{"compound": "slab model of the orthorhombic Pca21 ZrO₂ (010) surface (free-standing, 6 cation layers)", "system": "polar axis c, with 3 H2O taken up on each face per 27 Å² cell", "method": "LDA on r2SCAN+rVV10 geometries", "remark": "the same calculation in r2SCAN+rVV10 missed its lab check; the bare film is only metastable", "E_ads per H₂O on the clean slab (negative if exothermic) [eV]": -1.646}
{"compound": "a free-standing (101) film of 5 cation layers cut from tetragonal (P42/nmc) Hf0.5Zr0.5O2", "system": "indexed on a 3.6 × 3.6 × 5.2 Å cell, Hf and Zr in alternate planes, with 4 × (O replaced by NH) on each face per 45 Å² cell", "method": "r2SCAN on r2SCAN+rVV10 geometries", "remark": "not checked against measurements; the bare film is only metastable", "ΔE per O → NH substitution vs. the bare slab (NH₃ in, H₂O out, negative if favorable) [eV]": 1.077}
{"compound": "free-standing (100) slab of antipolar orthorhombic (Pbca) HfO₂ with 6 cation layers", "system": "indexed on a 10.0 × 5.2 × 5.0 Å cell, with 1 × (O added as a peroxide) on each face per 26 Å² cell", "method": "LDA on r2SCAN+rVV10 geometries", "remark": "not checked against measurements; the bare film is only metastable", "energy of the peroxide-bearing film minus that of the bare film and the O₂ consumed, per added O [eV]": -0.039}